## (110) LiRhGa2 surface (space group Fm-3m)
r²SCAN+rVV10 results
work function: 3.85 eV

## LiRhIn2 (space group Fm-3m), (110) surface
r²SCAN+rVV10 results
work function: 4.19 eV

## (110) RuB2 surface (space group Pmmn)
r²SCAN+rVV10 results
work function: 5.39 eV

## (110) LaOs4B4 surface (space group P4_2/n), same orientation, cut at a different position
r²SCAN+rVV10 results
work function: 3.36 eV

## (012) Sc2Au surface (space group Pnma)
LDA results
work function: 3.61 eV

## LaRhGe2 (space group Cmcm), (110) surface
r²SCAN+rVV10 results
work function: 3.21 eV

## Heusler Cu2ZrAl (space group Fm-3m), (221) surface
r²SCAN+rVV10 results
work function: 3.81 eV

## (10-12) hP12-WB2 surface
r²SCAN+rVV10 results
work function: 4.77 eV

## (010) LaRhIn2 surface (space group Cmcm)
r²SCAN+rVV10 results
work function: 3.18 eV

## (111) LaOs2B2 surface (space group Fddd)
r²SCAN+rVV10 results
work function: 3.07 eV

## (331) L21 ScAu2In surface
r2SCAN results
work function: 4.34 eV

## (101) D022 TiAl3 surface
r²SCAN+rVV10 results
work function: 4.43 eV

## (110) Li2RhPb surface (space group F-43m)
r²SCAN+rVV10 results
work function: 3.92 eV

## (111) LiSc2Ru surface (space group Fm-3m)
r2SCAN results
work function: 2.82 eV

## Ni (space group Fm-3m), (110) surface
r²SCAN+rVV10 results
work function: 4.57 eV
measured: work function 5.04 eV (fcc, single crystal, (110) face, photoemission)

## (112) Lu2Ir2Al surface (space group Immm)
r2SCAN results
work function: 3.82 eV

## ScAu2Al (space group Fm-3m), (211) surface
r2SCAN results
work function: 3.99 eV

## (010) SrRhSn2 surface (space group Cmcm)
r²SCAN+rVV10 results
work function: 2.55 eV

## (110) LiSc2Tc surface (space group Fm-3m)
r2SCAN results
work function: 3.70 eV

## (111) LaMg2Ge2 surface (space group P4/mmm)
r2SCAN results
work function: 3.82 eV

## (311) ZrCu2Zn surface (space group Fm-3m)
r²SCAN+rVV10 results
work function: 4.19 eV

## (110) Sc3GaO surface (space group Pm-3m)
r²SCAN+rVV10 results
work function: 2.95 eV

## (11-22) AlB2-type TaB2 surface (space group P6/mmm)
LDA results
work function: 4.61 eV
measured: TaB2 (P6/mmm): work function 4.09 eV (298 K)

## (221) Sc2Au2Sn surface (space group P4/mbm)
r2SCAN results
work function: 3.77 eV